Computed values

crystal & case & functional & remark & result \\
\hline
Mo self-diffusion along the Σ11 (113)[1-10] symmetric tilt grain boundary in bcc Mo & - & PBEsol & the same calculation in r2SCAN missed its lab check & energy required to form a Mo vacancy 1.33 eV; formation energy of the Mo self-interstitial atom (SIA) 1.18 eV \\
Mo self-diffusion along the coincidence interface of Mo(110) with N-terminated WC-type TaN(0001) & matched at 15:14 surface cells, rotated by 0.4°, TaN strained by 1.4% and -0.7% & RPBE & the same calculation in r2SCAN missed its lab check; an idealized interface & energy required to form a Mo vacancy 1.64 eV; formation energy of the Mo self-interstitial atom (SIA) 1.67 eV \\
Mo self-diffusion along the coincidence interface of Mo(110) with bcc Ta(110) & matched at 9:8 surface cells, rotated by 19.5°, Ta strained by 1.1% and 1.1% & RPBE & the same calculation in r2SCAN missed its lab check; an idealized interface; metastable, as the host can rebuild around the defect; an atom of the conductor has entered the other material & energy required to form a Mo vacancy 1.76 eV \\